First-principles data

When a Ti-on-Si substitution adjacent to a S-on-C substitution in 4H-SiC (4H polytype, charge +2, on the C site with 4 Si at 1.89 Å and the Si site with 4 C at 1.88 to 1.89 Å, atom: S with 3 Si at 2.19 Å and 1 Ti at 2.46 Å, part of the defect) is calculated with DFT (r2SCAN), the S Bader charge q (ground state) is -1.48 e.
When S_i diffusion in orthorhombic titanium silicide TiSi2 in Cmcm (kick-out of Si by S, highest saddle for diffusion within the (010) plane, S coordinated by 3 Si + 1 Ti, host Si relaxed off lattice sites) is calculated with DFT (r2SCAN), the Bader charge on S is -1.74 e and the sulfur atomic volume V from Bader partitioning is 17.2 Å^3.
We ran rev-vdW-DF2 on the transition state for S diffusion into Ni/Si-terminated NiSi(010) (b<a<c, 1.7 S/nm², between the preferred site no deeper than 2.15 Å and the preferred site at 2.15–4.3 Å depth) (remark: the saddle leads to a state with a displaced host atom) and found that its Bader charge on S is -0.90 e.
We ran DFT (r2SCAN) on a tungsten–sulfur divacancy in 2H-WS2 (2H phase, at the experimental lattice parameters, q = -2) (remark: the ground state's spin is unsure) and found that its Bader charge of one S atom 1.9 Å from the defect center is -0.63 e, its mean Bader charge on 2 S atoms at 2.5 Å from the defect centre is -0.67 e, its mean Bader charge on 2 W atoms at 2.5 Å from the defect centre is 1.24 e, its mean Bader charge on 2 S atoms at 3.3 Å from the defect centre is -0.73 e, its mean Bader charge on 2 W atoms at 3.4 Å from the defect centre is 1.41 e and its mean Bader charge on 2 S atoms at 3.5 Å from the defect centre is -0.64 e.
We ran r2SCAN on r2SCAN+rVV10 geometries on an S atom (in F4S, which has no bond to the surface; bonded to 4 F) of reacted SF6 (split into F4S (with no bond to the surface) and 2 × F (on Si)) on (OH + H)/Si0.5Ge0.5(100) (Si–OH and Ge–H on each dimer, alternate sides of the row) (adsorbate coverage of 0.82 per nm²) (remark: one random arrangement of the alloy; other products may be lower) and found that its ground-state q_Bader(S) is 2.60 e.
When an S atom (in Cl2S, which has no bond to the surface; bonded to 2 Cl) of reacted SOCl2 (split into Cl2S (with no bond to the surface) and O (on Si)) on OH/H-terminated Si(100)-(2×1) (one of each per dimer, all OH on the same side of the dimer row) (adsorbate coverage of 0.85 per nm²) is calculated with r2SCAN on r2SCAN+rVV10 geometries (remark: the surface is metastable, as it has a lower form; other products may be lower), the ground-state q_Bader(S) is 0.47 e.
When an S atom (bonded to 2 C, and to 2 Cu of the surface) of intact adsorbed Et2S on clean Cu(111) surface (adsorbate coverage of 1.14 per nm²) is calculated with r2SCAN on r2SCAN+rVV10 geometries, the ground-state q_Bader(S) is -0.11 e, the q_Bader(S) with the core hole (hole charge included) is -0.15 e and the extra electrons in the adsorbate's Bader volumes with the core hole relative to the ground state (overestimate of charge transfer) is 0.67.
When an S atom (bonded to H and C, and to Hf of the surface) of intact adsorbed MeSH on HfO2(-111) (monoclinic, fluorinated, F coverage 18.3 nm⁻²) (adsorbate coverage of 0.76 per nm²) is calculated with r2SCAN on r2SCAN+rVV10 geometries (remark: the surface is metastable, as it has a lower form; a bond of the surface opens), the ground-state q_Bader(S) is -0.02 e, the q_Bader(S) with the core hole (hole charge included) is -0.03 e and the extra electrons in the adsorbate's Bader volumes with the core hole relative to the ground state (overestimate of charge transfer) is 0.17.
When the V_N–S complex in trigonal tantalum nitride Ta2N in P-31m (minimum-energy V_N site, S neighbors: 6 Ta) is calculated with DFT (r2SCAN), the Bader charge on S is -1.64 e and the sulfur atomic volume V from Bader partitioning is 15.2 Å^3.
When an S atom (in SH; bonded to H, and to Si of the surface; donating an H bond to N) of the adsorbed product of the step NH2* + H2S → SH* + NH3 on β-Si3N4(10-10) with 4.5 NH2 and 4.5 NH per nm² (coverage 0.76 per nm²) is calculated with r2SCAN on r2SCAN+rVV10 geometries (remark: the product may have lower forms), the ground-state q_Bader(S) is -0.94 e, the q_Bader(S) with the core hole (hole charge included) is -0.54 e and the extra electrons in the adsorbate's Bader volumes with the core hole relative to the ground state (overestimate of charge transfer) is 0.34.